Calculated properties

Within r2SCAN on HSE06 geometries, Mn in an interstitial position (Mn<sub>i</sub>) in diamond cubic silicon (space group Fd-3m) (charge 0, spin 3/2, about C3v symmetry, nucleus: Si with 4 Si at 2.34 to 2.40 Å and 1 Mn at 2.78 Å, 2.78 Å from the atom with the most spin, mean of 3 alike) (remark: the isotropic part lacks core polarization) is found to have an isotropic ²⁹Si hyperfine parameter A<sub>iso</sub> of -1.63 MHz and a ²⁹Si anisotropic HFCC A<sub>aniso</sub> (A∥ = A<sub>iso</sub> + 2A_aniso) of 0.63 MHz.
A pair made of a Si monovacancy and F in an interstitial position (V<sub>Si</sub>–F<sub>i</sub>) in 4H-silicon carbide (4H polytype, charge -1, spin 1, on the hexagonal site of Si, about Cs symmetry, nucleus: Si with 4 C at 1.82 to 1.90 Å, 1.82 Å from the atom with the most spin, mean of 4 alike) was studied in DD-PBE0 on HSE06 geometries (remark: the isotropic part lacks core polarization), where its isotropic ²⁹Si hyperfine parameter A<sub>iso</sub> equals 11.4 MHz and its ²⁹Si anisotropic HFCC A<sub>aniso</sub> (A∥ = A<sub>iso</sub> + 2A_aniso) equals 0.21 MHz.
Within PBEsol on HSE06 geometries, a pair made of Si on the N site and a N monovacancy (Si<sub>N</sub>–V<sub>N</sub>) in β-silicon nitride (space group P6<sub>3</sub>/m) (charge -1, spin 1/2, on the N site with 3 Si at a mean 1.74 Å and the N site with 3 Si at a mean 1.74 Å, about C1 symmetry, nucleus: Si with 3 N at 1.75 to 1.77 Å, with the most spin) (remark: this charge is never the stable one; the isotropic part lacks core polarization) is found to have an isotropic ²⁹Si hyperfine parameter A<sub>iso</sub> of -667 MHz and a ²⁹Si anisotropic HFCC A<sub>aniso</sub> (A∥ = A<sub>iso</sub> + 2A_aniso) of -35.2 MHz.